First-principles data

crystal, system, functional, remark, result
polar orthorhombic (Pca21) HfO2 with Sc on 12.5% of the cation sites and compensating vacancies on 3.12% of the O sites, "(001) film at -2% biaxial strain, one quasi-random Hf28Sc4O62 cell, uniform polarization reversal with oxygen crossing the cation planes, through Pbcm", HSE06 on r2SCAN+rVV10 geometries, not checked against measurements; includes an atom's hop to another site, ferroelectric switching barrier 168.6 meV per formula unit
polar orthorhombic (Pca21) HfO2 with Tb on 12.5% of the cation sites and compensating vacancies on 3.12% of the O sites, "stress-free, one quasi-random Hf28Tb4O62 cell, lowest unconstrained path found for polarization reversal in 32 formula units", r2SCAN, not checked against measurements; its saddle is one of uniform reversal, ferroelectric switching barrier 39.0 meV per formula unit
polar orthorhombic (Pca21) Hf0.25Zr0.75O2 with La on 6.25% of the cation sites and compensating vacancies on 1.56% of the O sites, "stress-free, one quasi-random Zr23Hf7La2O63 cell, uniform polarization reversal through the tetragonal structure", LDA, not checked against measurements, "ferroelectric switching barrier 45.6 meV per formula unit; relative energy of the reversed state (initial state = 0, dopants not redistributed) 37.6 meV per formula unit; P_s = ΔP/2 along the c axis 48.4 μC cm⁻²"
6.25 cat% Al-doped polar orthorhombic ZrO2 (Pca21) with charge-compensating vacancies on 1.56% of the oxygen sites and dopants sequentially filling neighboring cation layers perpendicular to the c axis, "homogeneous switching via polar/spacer layer exchange, stress-free Zr30Al2O63 cell", LDA, not checked against measurements, "ferroelectric switching barrier 34.1 meV per formula unit; relative energy of the reversed state (initial state = 0, dopants not redistributed) 28.9 meV per formula unit; P_s = ΔP/2 along the c axis 46.9 μC cm⁻²"
arsenic-substituted Al0.75Sc0.25N in the wurtzite structure at an anion-site concentration of 8.33%, "fully relaxed, one Al36Sc12N44As4 SQS, lowest unconstrained polarization switching pathway found for 48 f.u.", HSE06 on r2SCAN+rVV10 geometries, not checked against measurements, ferroelectric switching barrier 70.6 meV per formula unit
polar orthorhombic (Pca21) HfO2 with Lu on 6.25% of the cation sites and compensating vacancies on 1.56% of the O sites, "(111) film, -2% biaxial strain, Hf30Lu2O63 SQS cell, homogeneous polarization switching with polar and spacer layers interchanged", PBEsol, not checked against measurements, "ferroelectric switching barrier 57.8 meV per formula unit; relative energy of the reversed state (initial state = 0, dopants not redistributed) 16.5 meV per formula unit; P_s = ΔP/2 along the c axis 54.2 μC cm⁻²"
"polar orthorhombic HfO2 (Pca2₁) with N on 3.12% of anion sites, charge-compensated by vacancies on 1.56% of O sites", "(001) film at 0% biaxial strain, Hf32O61N2 cell, lowest unconstrained path found for polarization reversal in 32 formula units", r2SCAN+rVV10, not checked against measurements; the path passes a structure below both polar states, ferroelectric switching barrier 43.5 meV per formula unit
"(Be, Ge)-codoped w-AlN with Be on 16.7% and Ge on 16.7% of cation sites", "zero stress, one Al32Be8Ge8N48 SQS supercell, coherent switching path through the planar layered-hexagonal structure", r2SCAN+rVV10, not checked against measurements, "ferroelectric switching barrier 325.9 meV per formula unit; relative energy of the reversed state (initial state = 0, dopants not redistributed) -0.6 meV per formula unit; P_s = ΔP/2 along the c axis 140.5 μC cm⁻²"
polar orthorhombic (Pca21) ZrO2 with Nd on 6.25% of the cation sites and compensating vacancies on 1.56% of the O sites, "(001) film, ε_xx = ε_yy = 0%, single SQS cell (Zr30Nd2O63), lowest unconstrained switching pathway found, 32 f.u. switched", r2SCAN, not checked against measurements, ferroelectric switching barrier 22.1 meV per formula unit
"Y-doped wurtzite AlN with Y on 25% of cation sites, confined to alternate (0001) planes", "mechanically free, Al36Y12N48 cell, lowest of the unconstrained pathways found for reversing the polarization of 48 formula units", LDA, not checked against measurements, ferroelectric switching barrier 63.3 meV per formula unit
Hf-substituted wurtzite AlN (cation-site fraction 6.25%) with compensating cation vacancies (cation-site fraction 2.08%), "(0001) film, ε_xx = ε_yy = -3%, single SQS cell (Al44Hf3N48), lowest unconstrained switching pathway found, 48 f.u. switched", r2SCAN, not checked against measurements, ferroelectric switching barrier 79.7 meV per formula unit
polar orthorhombic HfO2 (space group Pca2_1) with 3.12% of the cations replaced by Mg and 3.12% by Mo, "zero stress, single Hf30MgMoO64 SQS, homogeneous polarization switching via the tetragonal phase", LDA, not checked against measurements, "ferroelectric switching barrier 61.7 meV per formula unit; relative energy of the reversed state (initial state = 0, dopants not redistributed) -0.8 meV per formula unit; P_s = ΔP/2 along the c axis 56.6 μC cm⁻²"
"(Li, Ti)-codoped w-GaN with Li on 4.17% and Ti on 8.33% of cation sites", "fully relaxed, one Ga42Ti4Li2N48 SQS, lowest unconstrained polarization switching pathway found for 48 f.u.", r2SCAN, not checked against measurements, ferroelectric switching barrier 87.4 meV per formula unit
wurtzite GaN with Zn on 8.33% of the cation sites and Zr on 8.33% of the cation sites, "(0001) film at +2% biaxial strain, one quasi-random Ga40Zn4Zr4N48 cell, lowest unconstrained path found for polarization reversal in 48 formula units", PBEsol, not checked against measurements, ferroelectric switching barrier 88.7 meV per formula unit